When an In vacancy defect complexed with P-site O (Vac(In)–O(P)) in zinc blende indium(III) phosphide in F4̄3m, no. 216 (charge -1, spin 1/2, about Cs symmetry, nucleus: P with 3 In at 2.51 to 2.53 Å, 3.98 Å from the atom with the most spin, mean of 2 alike) is calculated with DFT-HSE06 (remark: the isotropic part lacks core polarization), the principal ³¹P hyperfine value (smallest in size) is 60.0 MHz, the principal ³¹P hyperfine value (middle in size) is 60.7 MHz and the principal ³¹P hyperfine value (largest in size) is 83.1 MHz. When Ge-site Y complexed with Ge-site P (Y(Ge)–P(Ge)) in hexagonal germania (charge +1, spin 1/2, about C1 symmetry, nucleus: P with 4 O at 1.49 to 1.56 Å, part of the defect, 3.65 Å from the atom with the most spin) is calculated with DFT-HSE06 (remark: a lower, rearranged state exists; the isotropic part lacks core polarization), the principal ³¹P hyperfine value (smallest in size) is 0.66 MHz, the principal ³¹P hyperfine value (middle in size) is -1.12 MHz and the principal ³¹P hyperfine value (largest in size) is -1.16 MHz. We ran DFT-HSE06 on N-site P complexed with Ga-site Mn (P(N)–Mn(Ga)) in wurtzite gallium(III) nitride (charge +1, spin 3/2, about Cs symmetry, nucleus: P with 1 Mn at 2.21 Å and 3 Ga at 2.25 to 2.26 Å, part of the defect, 2.21 Å from the atom with the most spin) (remark: the isotropic part lacks core polarization) and found that its principal ³¹P hyperfine value (smallest in size) is -27.4 MHz, its principal ³¹P hyperfine value (middle in size) is -32.5 MHz and its principal ³¹P hyperfine value (largest in size) is -102 MHz. We ran DFT-HSE06 on Si-site P (P(Si)) in zircon (ZrSiO₄) (charge -2, spin 1/2, about C1 symmetry, nucleus: P with 3 O at 1.65 to 1.83 Å and 1 Si at 2.45 Å, part of the defect and with the most spin) (remark: this charge is never the stable one; the isotropic part lacks core polarization) and found that its principal ³¹P hyperfine value (smallest in size) is 1607 MHz, its principal ³¹P hyperfine value (middle in size) is 1632 MHz and its principal ³¹P hyperfine value (largest in size) is 2173 MHz.